DFT results

Al6Ba6O18SrYb2 (Pnnm, #58) by DFT-r2SCAN => energy of formation -3.17 eV per atom
BeAl4S7 (C2) by DD-RSH-CAM => calculated excess of the least direct gap over the band gap by DD-RSH-CAM 0.17 eV
Nb2VO4 (Cm) by r2SCAN+U => volume 11.5 Å³ per atom
Sr3HgHf2Zr2O12 (P1), element: Hg by r2SCAN, harmonic => lowest optical phonon at Γ (negative if imaginary) by r2SCAN 37 cm⁻¹, highest phonon at Γ without the LO shift by r2SCAN 793 cm⁻¹, lowest phonon among the waves that double the cell (negative if imaginary) by r2SCAN 30 cm⁻¹, most imaginary phonon (negative, or 0 if there is none) by r2SCAN 0 cm⁻¹, top of the phonon spectrum by r2SCAN 793 cm⁻¹, mean phonon frequency by r2SCAN 296 cm⁻¹
chalcopyrite CuBSe2 (I-42d), wavelength: 412, thickness: 2000, diameter: 80, bias: 5, gap: HSE06, bands: semilocal by a photodiode's simulation (drift-diffusion, with HSE06's gap and AMSET on r2SCAN's bands) => photodiode bandwidth 10.83 GHz, quantum efficiency at 412 nm 88 %, bandwidth-efficiency product 9.48 GHz, saturation current density 1193.6 A/cm²
MgO3Pt (C2/m, #12) by DFT-r2SCAN => volume 11.6 Å³ per atom
Se2TeZn3 (Cc, #9) by r2SCAN+rVV10 => lattice thermal conductivity in its best direction at 300 K by the Boltzmann equation in r2SCAN 11.87 W/(m K)
(001) Cu2In2Pd5 surface (Cmcm, #63) by DFT-r2SCAN => work function 4.55 eV
(001) Cd3S2Se surface (I4/mmm, #139) by r2SCAN+rVV10 => surface energy 0.47 J/m²
O2PbPt (Imma, #74) by r2SCAN+rVV10 => energy of formation -0.93 eV per atom
niobium dioxide (NbO2) (I4/mmm, #139) by r2SCAN+rVV10 => largest atomic moment 0.34 μB, magnetisation 0.00 T, size of the spin polarisation at Fermi level 0.00 %, lead of parallel spins over the best other order -8 meV per magnetic atom
CaTe2Tl2 (R-3m, #166) by DFT-HSE06 => calculated least direct gap 1.66 eV, calculated band gap with spin-orbit coupling 0.85 eV